Simulation summary

## Sr2MnTaO6 (space group P21/c)
r2SCAN+U results
modulus of rigidity: 77.7 GPa
modulus of elasticity: 200 GPa
Poisson ratio: 0.29
density ρ: 6.71 g cm⁻³
incompressibility K: 155 GPa
universal anisotropy factor AU: 0.40

## PtO2 (space group R-3m)
r2SCAN+rVV10 results
ΔE_hull: 116 meV atom⁻¹
atomization energy per atom: 4.50 eV atom⁻¹
density ρ: 9.32 g cm⁻³
ΔEf with SOC: -0.582 eV atom⁻¹
expt.: PtO2 (phase not stated): density 10200 kg/m³ (298 K), formation enthalpy -134 kJ/mol (298 K)

## CaPtO3 (space group Cmcm)
DFT-r2SCAN results
bulk/shear modulus ratio: 2.11
speed of sound (longitudinal): 5.80 km/s
transverse sound velocity: 3.13 km/s
average sound velocity: 3.49 km/s
ΘD: 461 K
minimum lattice thermal conductivity: 1.3 W/(m·K)

## MgAg2Ga2 (space group I4/mmm)
DFT-r2SCAN results
interband contribution to ε2 at 0.5 eV: 98
interband contribution to ε2 at 0.75 eV: 59
interband contribution to ε2 at 1 eV: 29
interband contribution to ε2 at 1.25 eV: 15
interband contribution to ε2 at 1.5 eV: 12
interband contribution to ε2 at 2 eV: 17

## Ca4NiO6 (space group R-3c)
DFT-HSE06 results
theoretical band gap: 3.03 eV

## Tl3Pu2VS6 (space group C2/m)
DFT-r2SCAN results
average volume per atom: 25.1 A^3/atom

## MgAuAl2 (space group Cmcm)
DFT-r2SCAN results
ħω_p: 6.00 eV
Fermi velocity vF (rms): 8.97 ×10⁵ m/s
ρ·λ: 13.5 ×10⁻¹⁶ Ω m²
minimum plasma energy ħω_p: 4.71 eV
largest intraband plasma frequency: 6.91 eV
ρ0λ along the best axis: 11.0 ×10⁻¹⁶ Ω m²

## Ba3In2Sn4 (space group C2/m)
DFT-r2SCAN results
theoretical band gap: 0.00 eV

## Li4Sm3Ge4 (space group Immm)
DFT-r2SCAN results
wavelength of the reflectance dip: 740 nm
R at the reflectance dip: 42 %

## K4SnAs2F14 (space group P-1)
DFT-r2SCAN results
average electron effective mass: 2.40 m₀

## BaCa2As2 (space group P-3m1)
r2SCAN+rVV10 results
bulk/shear modulus ratio: 1.73
speed of sound (longitudinal): 4.35 km/s
transverse sound velocity: 2.48 km/s
average sound velocity: 2.76 km/s
ΘD: 257 K
minimum lattice thermal conductivity: 0.51 W/(m·K)

## Zn3Al (space group C2/m)
DFT-r2SCAN results
modulus of rigidity: 20.4 GPa
modulus of elasticity: 56.7 GPa
Poisson ratio: 0.39
density ρ: 6.22 g cm⁻³
incompressibility K: 82.3 GPa
universal anisotropy factor AU: 5.8

## ScAgIn (space group P63/mmc)
DFT-r2SCAN results
average atomic basin volume of scandium from Bader analysis: 13.1 Å^3
average atomic basin volume of silver from Bader analysis: 24.2 Å^3
average atomic basin volume of indium from Bader analysis: 24.8 Å^3

## Zn2Te2O7 (space group P1)
DFT-r2SCAN results
ΔE_hull: 85 meV atom⁻¹
atomization energy per atom: 3.70 eV atom⁻¹
density ρ: 5.61 g cm⁻³
ΔEf with SOC: -1.204 eV atom⁻¹

## Li6TlIrO6 (space group R-3m)
r2SCAN shifted to the HSE06 gap results
refractive index perpendicular to the c axis at 589 nm: 2.16
refractive index along the c axis at 589 nm: 2.93

## Ti2FeIr (space group P4/mmm)
DFT-r2SCAN results
elastic modulus c11: 298 GPa
elastic modulus c12: 120 GPa
elastic modulus c13: 131 GPa
elastic modulus c33: 321 GPa
elastic modulus c44: 91.4 GPa
elastic modulus c66: 77.8 GPa

## MgIrAsO6 (space group P-31c)
DFT-r2SCAN results
dNN(As–O): 1.84 angstrom
dNN(Ir–O): 1.96 angstrom
dNN(Mg–O): 2.13 angstrom

## Ni8Si (space group I4/mmm)
DFT-r2SCAN results
magnetization M: 0.43 μB/atom

## CaNiIr2Ga4 (space group R-3m)
DFT-r2SCAN results
interband contribution to ε2 at 0.5 eV: 51
interband contribution to ε2 at 0.75 eV: 33
interband contribution to ε2 at 1 eV: 23
interband contribution to ε2 at 1.25 eV: 24
interband contribution to ε2 at 1.5 eV: 19
interband contribution to ε2 at 2 eV: 18

## Ta4C2PS (space group P-6m2)
DFT-r2SCAN results
bare conduction-electron plasma energy Ep: 5.03 eV
minimum unscreened ħω_p over polarizations: 3.48 eV
energy of the lowest plasmon mode: 22.93 eV
plasmonic quality factor −ε1/ε2 at 633 nm: 0.45
αs (opaque sample): 38 %
daylight transmittance of a 10 nm film: 30 %

## CsZnAcF6 (space group Imma)
r2SCAN shifted to the HSE06 gap results
real part of the refractive index for E ∥ a at 589 nm: 1.51
refractive index at 589 nm for light polarized along b: 1.51
refractive index along the c axis at 589 nm: 1.50

## TlInNpBr6 (space group P42nm)
r2SCAN+U results
average Tl Bader charge: 0.73 e
average In Bader charge: 0.80 e
average Np Bader charge: 2.17 e
average Br Bader charge: -0.62 e

## Li3CuNi2O6 (space group C2/m)
r2SCAN+U shifted to the HSE06 gap results
long-wavelength refractive index: 2.47
ε_inf: 6.10
RI at 589 nm: 2.83
Δn(λ → ∞): 0.359
refractive-index anisotropy at 589 nm: 0.411
photon energy hν at the 1 per micron onset of direct absorption: 2.35 eV

## Ca4HfN4 (space group P-1)
r2SCAN shifted to the HSE06 gap results
theoretical offset of the absorption onset above the band gap: 0.66 eV
photon energy hν at the 10 per micron onset of direct absorption: 3.35 eV
direct absorption coefficient at 589 nm: 0.00 per μm
maximum theoretical PV efficiency for a 0.5-micrometer-thick absorber (direct absorption only): 7.9 %

## LaPt3P (space group P4mm)
DFT-r2SCAN results
dNN(Pt–P): 2.29 angstrom
dNN(La–Pt): 3.01 angstrom

## U2NpHfN4 (space group P2/m)
DFT-r2SCAN results
dNN(Hf–N): 2.26 angstrom
dNN(U–N): 2.38 angstrom
dNN(Np–N): 2.44 angstrom

## Ra2UTiO6 (space group I4/mmm)
r2SCAN+U results
theoretical band gap: 1.38 eV

## Sr5SnGe2 (space group I4/mcm)
DFT-r2SCAN results
interband contribution to ε2 at 0.5 eV: 2.0
interband contribution to ε2 at 0.75 eV: 6.1
interband contribution to ε2 at 1 eV: 7.4
interband contribution to ε2 at 1.25 eV: 7.1
interband contribution to ε2 at 1.5 eV: 11
interband contribution to ε2 at 2 eV: 15

## SrGdCuTeS2 (space group Cmcm)
r2SCAN+rVV10 results
magnetization M: 0.00 μB/atom

## Ca2TiGeO6 (space group P4/mmm)
DFT-HSE06 results
theoretical minimum direct band gap: 4.35 eV
theoretical E_gap with SO coupling: 4.22 eV

## TlAg2ScF6 (space group R-3)
DFT-r2SCAN results
average atomic basin volume of thallium from Bader analysis: 28.9 Å^3
average atomic basin volume of silver from Bader analysis: 21.4 Å^3
average atomic basin volume of scandium from Bader analysis: 8.1 Å^3
average atomic basin volume of fluorine from Bader analysis: 14.8 Å^3

## BaAg2BSe4 (space group I-42m)
DFT-r2SCAN results
Ag 4d electron count per atom (filled states): 9.8
mean energy of the filled silver 4d states measured from the Fermi level: -3.87 eV
Ba 5p electron count per atom (filled states): 6.0
mean energy of the filled barium 5p states measured from the Fermi level: -12.63 eV
B 2p electron count per atom (filled states): 2.3
Se 4p electron count per atom (filled states): 4.7